Calculated properties

Crystal  Symmetry  Case  Theory  Remark  Result
amorphous indium-gallium oxide (1:5 In:Ga)  -  Ga atom (bonded to 5 O; 3.62 Å from the defect) at an O vacancy holding two H (charge 0; as two H on metals; the missing O was bonded to 3 Ga; nearest metals Ga at 2.0 Å, Ga at 2.1 Å, Ga at 2.5 Å, Ga at 3.4 Å and In at 3.5 Å)  HSE06 on r2SCAN geometries  such values missed their lab check; a learned potential made the glass  nuclear quadrupole coupling constant C_Q of ⁷¹Ga 14.0 MHz
a-In–Ga–Zn–O with cation ratio In:Ga:Zn = 1:3:2  -  Ga atom (with a share of the trapped electrons; neighbours O at 1.88, 1.95 and 1.98 Å; nearest metal Ga at 2.52 Å; 1.64 Å from the defect) at an O vacancy holding one H (charge -1; as H on metal; the missing O was bonded to 2 Ga and 1 Zn; nearest metals Ga at 1.5 Å, Ga at 1.6 Å, Zn at 2.0 Å, Ga at 3.5 Å and Zn at 3.5 Å)  HSE06 ΔSCF on r2SCAN geometries  not checked against measurements; a learned potential made the glass; metals trap two of the electrons, and in HSE06 such forms are almost never as stable as charge +1; without the cell's charged background, about 0.2 eV higher per unit of positive charge  gallium 2p core-level binding energy minus its mean value in the film without defects -0.34 eV
•Ga≡As3 defect near the Al₂O₃/In₀.₅Ga₀.₅As(110) interface  -  1.2 Å into the In0.5Ga0.5As from interface 1, the upper (110) face of In0.5Ga0.5As against Al2O3, total charge +1, reaction: Ga-H + H on an anion → bare Ga + H2  r2SCAN + transition-state theory with a kT/h prefactor  one path at one site in one model; an end point may not be fully relaxed; not checked against measurements  log10 of the ZPE-corrected forward rate constant in s⁻¹ at 125 °C -0.5; log10 of the ZPE-corrected forward rate constant in s⁻¹ at 400 °C 5.2
clean Ta(110) single-crystal surface  -  ordered monolayer of the alkyne C6H10 (R-C≡CH → RCC* + ½ H2, R = butyl), Γ = 5.21 molecules nm⁻², 2/cell  optB88-vdW on rev-vdW-DF2 geometries  this kind of calculation missed its lab check; such changes were mostly too negative; noisy by about 0.05 eV  work function difference (coated minus uncoated) -0.84 eV
bixbyite In₂O₃  Ia3̄  O-site Se, μ_tot(q = +3) = 1 μB, μ_tot(q = +2) = 0 μB, q = +3 in a metastable atomic configuration  DFT (r2SCAN)  it has rearranged away from the named sites; one charge is never the lowest (negative U); one charge would lose its carrier to a band; such energies were too low in their lab check  vertical emission energy for radiative capture of an electron by the defect in charge state +3 1.58 eV
MoC  P6̄m2  Na in solid solution, element-rich limits at μ_i = μ_i(pure element) or where a vacancy formation energy reaches zero, other compounds neglected  DFT (r2SCAN)  this method missed its lab check; this route is in doubt  Mo-rich equilibrium activation enthalpy of diffusion via V_Mo, with its most stable site as the zero of energy 8.32 eV; equilibrium activation energy for diffusion by the Mo vacancy mechanism, relative to its most stable site (C-rich limit) 7.89 eV
pristine amorphous Al₂O₃ surface  -  one impact of a neutral 50 eV Ar atom, target at 0 K, bombarded at normal incidence, line of incidence 0.79 Å from O (0.6 Å below the surface) and 0.88 Å from Al (1.2 Å below), depth zero at the highest host atom, negative on the vacuum side  r2SCAN molecular dynamics  one trajectory, not a mean; a learned potential made the glass  ΔE_pot(t = 0.8 fs) -0.02 eV; ΔE_pot(t = 5 fs) 0.14 eV; ΔE_pot(t = 9.2 fs) 1.61 eV; ΔE_pot(t = 13.4 fs) 8.21 eV; ΔE_pot(t = 19 fs) 19.58 eV; ΔE_pot(t = 20 fs) 21.41 eV
bare GaN (101̄0) substrate  -  C atom (bonded to 3 H, and to Ga of the surface) of intact adsorbed AlMe3, surface coverage 1.01 nm⁻²  r2SCAN ΔSCF on r2SCAN+rVV10 geometries  not checked against measurements; partly dissociated, with a bond stretched by over 18%; at best metastable, as a reacted form is lower  ΔE_B(C 1s) relative to gaseous Me3Al (reference C bound to 3 H and Al) -0.19 eV; C 1s BE shift (initial-state only, vs. C bound to 3 H and Al in Me3Al gas) 1.62 eV; final-state (screening) contribution to the C 1s core-level shift relative to C bonded to 3 H and Al in gaseous AlMe3 -1.81 eV
individual Pb atom on the (111) surface of Ag  -  -  transition-state theory on PBEsol with r2SCAN+rVV10's prefactor  the same calculation in r2SCAN+rVV10 missed its lab check on barriers; only a scale, as the barrier is under 3 kT  rate constant k_hop(25 °C) per path, easiest direction 8.4e+10 s⁻¹; rate constant k_hop(100 °C) per path, easiest direction 1.3e+11 s⁻¹; rate constant k_hop(250 °C) per path, easiest direction 2.3e+11 s⁻¹; rate constant k_hop(400 °C) per path, easiest direction 3e+11 s⁻¹
α-cristobalite SiO2(101) with 4.9 single silanols per nm²  -  adsorbed product of the step O-SbCl2* + Te(SiMe3)2 → O-SbCl(Te(SiMe3))* + SiMe3Cl (earlier: SbCl3 binds at O-H and loses Cl as HCl), coverage 0.61 per nm²  r2SCAN on r2SCAN+rVV10 geometries  the product may have lower forms  vacuum-level shift upon adsorption (vs. the adsorbate-free surface) -0.10 eV
vapor-phase conversion of MoCl₄ and GeH₃ into MoCl₃ and GeH₃Cl by an abstraction mechanism  -  -  PW6B95-D3(BJ)//ωB97X-D3(BJ)  the same calculation in ωB97M-V missed its lab check on transition metals' reaction enthalpies  ΔH of reaction at 298 K -70.0 kJ mol⁻¹
a-In–Ga–Zn–O with cation ratio In:Ga:Zn = 1:3:6  -  O atom (bonded to 4 Zn; 2.77 Å from the defect) at an O vacancy (charge 0; the missing O was bonded to 1 Ga and 3 Zn; nearest metals Ga at 1.6 Å, Zn at 1.7 Å, Zn at 1.8 Å, Zn at 2.7 Å and Zn at 3.0 Å)  HSE06 on r2SCAN geometries  such values missed their lab check; a learned potential made the glass  ¹⁷O C_Q -2.94 MHz